C<sub>2</sub>H<sub>4</sub> on the bare titanium (0001) surface, coverage 0.84 per nm², intact
functional: r2SCAN+rVV10
remark: the slab's magnetism is unchecked; the slab's magnetism is probably much exaggerated; at best metastable, as a reacted form is lower in r2SCAN+rVV10; some Bader basins are ill defined
sum of the net atomic Bader charges over the adsorbate: -1.25 e

Al(dmap)I adsorbed on Al-terminated Ni2Al3(10-11), dmap: 1-dimethylamino-2-propoxide
functional: rev-vdW-DF2
Bader net charge Q<sub>ads</sub>: -0.77 e
Δφ on adsorption at 1.21 nm² per adsorbate: -1.35 eV
highest-frequency harmonic mode of the adsorbate: 3046 cm^-1

HCOO adsorbed on Ru(0001) precovered with 1.3 dmpd per nm², 1.59 nm² cell, dmpd: 2,4-dimethylpentadienyl
functional: rev-vdW-DF2
Bader net charge Q<sub>ads</sub>: -0.65 e
ΔΦ (after minus before adsorption): -0.08 eV
highest-frequency harmonic mode of the adsorbate: 2921 cm^-1

InMe3 adsorbed on hydroxylated MgO(111), with 13.1 bridging OH per nm², coverage 1.09 per nm², intact
functional: r2SCAN+rVV10
sum of the net atomic Bader charges over the adsorbate: -0.08 e
vacuum-level change caused by the adsorbate: 1.53 eV